Computed values

Crystal	Symmetry	Functional	E_form [eV atom⁻¹]
KCoC4O4	C2/c	r²SCAN	-0.88
monoclinic VSn2Ba3O9	C2/m, monoclinic	r2SCAN+U	-2.65